Computed values

near-interface Pt–H complex (Pt on the Si site) in SiO2/Si(001), 3.6 Å on the silicon side of interface no. 1 by HSE06 (remark: one site in one model; not checked against measurements) -> energy gained on binding a free hydrogen atom when the Fermi level lies at the conduction band minimum of silicon 2.53 eV